gaseous SnBr2I⁻, singlet, anion of: dibromoiodotin; ωB97X-D3(BJ); Hirshfeld charge on Sn: 0.12 e; q_Hirshfeld per Br atom: -0.37 e; Hirshfeld charge on I: -0.37 e
gaseous SnCl3(OEt)⁻, doublet, anion of: trichloro(ethoxo)tin; ωB97X-D3(BJ); Hirshfeld charge on Sn: 0.40 e; minimum Hirshfeld charge on a single Cl atom: -0.37 e; Hirshfeld charge of the most positive chlorine atom: -0.32 e; Hirshfeld fragment charge of the ethoxido ligand: -0.36 e; Hirshfeld spin density on Sn: 0.45; minimum Cl atomic spin population (Hirshfeld): 0.10
gaseous SnH2(C2H4)⁺, doublet, cation of: (ethylene)dihydridotin; ωB97X-D3(BJ); Hirshfeld charge on Sn: 0.64 e; Hirshfeld charge on each terminal H atom bonded to the central Sn: -0.01 e; net charge on the bound ethylene molecule from Hirshfeld population analysis: 0.39 e; Hirshfeld spin density on Sn: 0.70; Hirshfeld spin population on each terminal H atom bonded to the central Sn: 0.08; Hirshfeld spin population on the ethylene ligand: 0.14
gaseous SnCl2(PMe3), name: dichloro(trimethylphosphine)tin; ωB97X-D3(BJ); Hirshfeld charge on Sn: 0.24 e; q_Hirshfeld per Cl atom: -0.30 e; Hirshfeld charge on the trimethylphosphine ligand: 0.35 e
gaseous SnH(NH2)2, name: diamidohydridotin; ωB97X-D3(BJ); Hirshfeld charge on Sn: 0.40 e; charge from Hirshfeld population analysis on the lone H bound to the central Sn: -0.09 e; minimum Hirshfeld charge of any NH2 ligand: -0.16 e; maximum Hirshfeld group charge q(NH2) of an individual amido ligand: -0.15 e; Hirshfeld spin density on Sn: 0.60; Hirshfeld spin density on the terminal H of the central Sn atom: 0.11
gaseous SnH2Br⁻, singlet, anion of: bromodihydridotin; ωB97X-D3(BJ); Hirshfeld charge on Sn: -0.18 e; q_Hirshfeld per H atom: -0.18 e; Hirshfeld charge on Br: -0.45 e
gaseous SnFI⁺, doublet, cation of: fluoroiodotin; ωB97X-D3(BJ); Hirshfeld charge on Sn: 0.85 e; Hirshfeld charge on F: -0.26 e; Hirshfeld charge on I: 0.41 e; Hirshfeld spin density on Sn: 0.01; Hirshfeld spin density on F: 0.03; Hirshfeld spin density on I: 0.96
gaseous SnMe(NH2)⁻, doublet, anion of: amido(methyl)tin; ωB97X-D3(BJ); Hirshfeld charge on Sn: -0.32 e; net Hirshfeld charge on the Me ligand: -0.33 e; net charge on the amido ligand from Hirshfeld population analysis: -0.35 e; Hirshfeld spin density on Sn: 0.86; Hirshfeld spin on the Me ligand: 0.07; Hirshfeld spin on NH2: 0.07
gaseous SnF4(OH2), name: aquatetrafluorotin; ωB97X-D3(BJ); Hirshfeld charge on Sn: 0.86 e; q_Hirshfeld per F atom: -0.28 e; Hirshfeld charge on the aqua ligand: 0.25 e
gaseous SnMe3(acac)⁻, doublet, anion of: (acetylacetonato)trimethyltin; ωB97X-D3(BJ); Hirshfeld charge on Sn: 0.59 e; lowest sum of Hirshfeld atomic charges over one CH3 ligand: -0.27 e; q_max (Hirshfeld, single CH3 ligand): -0.20 e; Hirshfeld charge on the acac ligand: -0.92 e; Hirshfeld spin density on Sn: 0.02; Hirshfeld spin population on each methyl ligand: 0
gaseous SnMe3(CF3), name: trimethyl(trifluoromethyl)tin; ωB97X-D3(BJ); Hirshfeld charge on Sn: 0.51 e; Hirshfeld group charge of each methyl ligand: -0.09 e; Hirshfeld charge of the trifluoromethyl group: -0.22 e
gaseous SnH2(NMe2)⁺, singlet, cation of: (dimethylamido)dihydridotin; ωB97X-D3(BJ); Hirshfeld charge on Sn: 0.83 e; Hirshfeld charge on each terminal H atom bonded to the central Sn: 0.01 e; Hirshfeld partial charge of the N(CH3)2 ligand: 0.15 e